formula & case & theory & remark & ⁷¹Ga quadrupolar coupling constant C_Q [MHz] \\
\hline
amorphous 3:1:1 indium-gallium-zinc oxide & Ga atom (bonded to 4 O at 1.81 to 1.87 Å), melt-quench model no. 6, without defects & LAK on r2SCAN geometries & such values missed their lab check; a learned potential made the glass & 12.9 \\